## amorphous Sb25Ge8Se36.9S30.1
r2SCAN+D3 results
remark: a learned potential made the glass
computed gap without tail states: 1.50 eV